DFT results

## Pd6Zn2B(111) surface in #225, 13.7 Å film
r2SCAN results
remark: doubtful
E_vac − EF: 4.72 eV